Calculated properties

We ran r2SCAN meta-GGA on In3N2Zr7 (space group Cmmm) and found that its magnetic moment per atom is 0.00 Bohr magnetons per atom. We ran HSE06 hybrid DFT on Gd3Ga5O12 (space group Ia-3d) (remark: the magnetic order is undecided) and found that its magnetic moment per atom is 0.00 Bohr magnetons per atom. We ran r2SCAN+rVV10 on romarchite (tin monoxide) and found that its magnetic moment per atom is 0.00 Bohr magnetons per atom. We ran HSE06+D3 on chalcopyrite copper gallium telluride and found that its magnetic moment per atom is 0.00 Bohr magnetons per atom. We ran r2SCAN meta-GGA on CoNi2Ti (space group P4/mmm) and found that its magnetic moment per atom is 0.21 Bohr magnetons per atom. When merwinite (tricalcium magnesium disilicate) is calculated with r2SCAN meta-GGA, the magnetic moment per atom is 0.00 Bohr magnetons per atom. When Ca5Ga2N4 (space group Cmce) is calculated with r2SCAN meta-GGA (remark: the magnetic order is undecided), the magnetic moment per atom is 0.06 Bohr magnetons per atom. We ran OFR2 on Co6Fe5Ga (space group Immm) and found that its magnetic moment per atom is 1.99 Bohr magnetons per atom. We ran r2SCAN+rVV10 on HgPb2Sb4Zn (space group I-4) and found that its magnetic moment per atom is 0.00 Bohr magnetons per atom. We ran r2SCAN+rVV10 on Nb4PdRh2Te12 (space group C2/m) and found that its magnetic moment per atom is 0.00 Bohr magnetons per atom. We ran r2SCAN+rVV10 on GaLa2Sb4 (space group P-4m2) and found that its magnetic moment per atom is 0.00 Bohr magnetons per atom. We ran r2SCAN meta-GGA on Mg2MnPd6 (space group P4_2/mnm) (remark: the magnetic order is undecided) and found that its magnetic moment per atom is 0.50 Bohr magnetons per atom. When Cd8Hg7MoS8Se8 (space group P1) is calculated with r2SCAN+rVV10, the magnetic moment per atom is 0.00 Bohr magnetons per atom. When Gd3InO (space group Pm-3m) is calculated with r2SCAN meta-GGA, the magnetic moment per atom is 0.00 Bohr magnetons per atom. We ran r2SCAN meta-GGA on Sc3AlC4 (space group Immm) and found that its magnetic moment per atom is 0.00 Bohr magnetons per atom. We ran r2SCAN+rVV10 on Cl2K4Se (space group I4_1/amd) and found that its magnetic moment per atom is 0.00 Bohr magnetons per atom. We ran r2SCAN meta-GGA on AlLa3Pd3 (space group Cmcm) and found that its magnetic moment per atom is 0.00 Bohr magnetons per atom. When AuPd15Sb4 (space group P4/mmm) is calculated with r2SCAN meta-GGA, the magnetic moment per atom is 0.00 Bohr magnetons per atom. When La7Nb24VO72 (space group P1) is calculated with r2SCAN meta-GGA (remark: the magnetic order is undecided), the magnetic moment per atom is 0.02 Bohr magnetons per atom. When O4WY (space group Cmmm) is calculated with r2SCAN+U, the magnetic moment per atom is 0.00 Bohr magnetons per atom. When O4SeTe (space group Ima2) is calculated with r2SCANh, the magnetic moment per atom is 0.00 Bohr magnetons per atom. We ran r2SCAN+rVV10 on NbSe4 (space group P4/mcc) and found that its magnetic moment per atom is 0.00 Bohr magnetons per atom. We ran r2SCAN+rVV10 on GeSbTi (space group P4/nmm) and found that its magnetic moment per atom is 0.00 Bohr magnetons per atom. When Hf3ZrN (space group P2/m) is calculated with r2SCAN+rVV10, the magnetic moment per atom is 0.00 Bohr magnetons per atom.